Computed values

orthorhombic TaSi [Immm] by r2SCAN meta-GGA => ε$_{2}$ at 0.5 eV excluding the intraband (Drude) term 46, ε$_{2}$ at 0.75 eV excluding the intraband (Drude) term 36, ε$_{2}$ at 1 eV excluding the intraband (Drude) term 31, ε$_{2}$ at 1.25 eV excluding the intraband (Drude) term 27, ε$_{2}$ at 1.5 eV excluding the intraband (Drude) term 26, ε$_{2}$ at 2 eV excluding the intraband (Drude) term 22
orthorhombic ZnPdMg [Cmcm] by r2SCAN meta-GGA => mean Bader charge on magnesium atoms 1.57 e, mean Bader charge on palladium atoms -1.49 e, mean Bader charge on zinc atoms -0.09 e
tetragonal Cu$_{3}$PdBa$_{2}$Ge$_{4}$ [P$\bar{4}$m2] by r2SCAN meta-GGA => Ba 5d partial density of states at the Fermi level per eV per Ba atom 0.53, Pd 4d partial density of states at the Fermi level per eV per Pd atom 0.35, Cu 3d partial density of states at the Fermi level per eV per Cu atom 0.15, Ge 4s partial density of states at the Fermi level per eV per Ge atom 0.055, Ge 4p partial density of states at the Fermi level per eV per Ge atom 0.59
CuZnAl4 [I41/amd] by r2SCAN meta-GGA => mean Bader charge on copper atoms -3.16 e, mean Bader charge on zinc atoms -2.62 e, mean Bader charge on aluminum atoms 1.44 e
orthorhombic Cd$_{3}$SrO$_{4}$ [Cmmm] by r2SCAN meta-GGA => effective mass of holes in the b direction 0.57 mₑ, effective hole mass along the crystallographic c axis 1.5 mₑ, m$_{h}$* (∥ a) 1.6 mₑ
monoclinic Cu$_{2}$SiS$_{3}$ by r2SCAN meta-GGA => 46 component of the elastic stiffness tensor in Voigt notation -12.7 GPa
orthorhombic UHo$_{2}$N$_{4}$ [Pbam] by r2SCAN meta-GGA => electron band mass 3.20 mₑ
trigonal AgIrBa$_{6}$ [P$\bar{3}$1c] by r2SCAN meta-GGA => enthalpy of formation -0.19 eV/atom
tetragonal Mg(BC$_{4}$N$_{4}$)$_{2}$·2H$_{2}$O [I$\bar{4}$2d] by r2SCAN+rVV10 => closest O–H contact distance 0.98 Å, closest C–N contact distance 1.15 Å, closest B–C contact distance 1.58 Å, closest Mg–O contact distance 2.02 Å
monoclinic Ag$_{3}$BaSb$_{2}$ [C2/m] by r2SCAN+rVV10 => unscreened free-electron (Drude) plasma energy 2.48 eV, minimum unscreened ħω_p over polarizations 1.28 eV, lowest volume plasmon energy E$_{p}$ 11.26 eV, solar absorptance α$_{s}$ (opaque) 56 %, T$_{lum}$ (film thickness 10 nm) 27 %, energy width ΔE of the hyperbolic window 0.00 eV
rhombohedral MgPbLi$_{2}$Cl$_{6}$ [R3] by r2SCAN shifted to the HSE06 gap + SOC => direct absorption edge (α = 1 μm⁻¹) 4.50 eV, calculated E$_{onset}$ − E$_{g}$ 0.00 eV, direct absorption edge (α = 10 μm⁻¹) 4.50 eV, direct contribution to the absorption coefficient at 589 nm 0.00 per μm, maximum theoretical PV efficiency for a 0.5-micrometer-thick absorber (direct absorption only) 0.0 %
tetragonal In$_{2}$ZnPo$_{4}$ [I$\bar{4}$] by r2SCAN+rVV10 => m* of holes parallel to the (001) plane 0.35 mₑ, effective hole mass along the crystallographic c axis 0.46 mₑ